DFT results

[r2SCAN meta-GGA] am-InGaZnO₄, Zn atom (bonded to 4 O; 3.55 Å from the defect) at an O vacancy holding one H (charge +1; as H on metal; the missing O was bonded to 1 Ga and 2 Zn; nearest metals Zn at 1.8 Å, Zn at 2.6 Å, Ga at 3.5 Å, Zn at 3.6 Å and Zn at 3.6 Å) (remark: not checked against measurements; a learned potential made the glass; includes a lasting rearrangement of the glass; without the cell's charged background, about 0.2 eV higher per unit of positive charge; with the core hole its sign may differ): Zn 1s binding energy shift without final-state effects, relative to the Zn average in the defect-free film = 0.25 eV, initial-state Zn 1s core-level binding energy shift relative to the same atom in the defect-free structure = 0.05 eV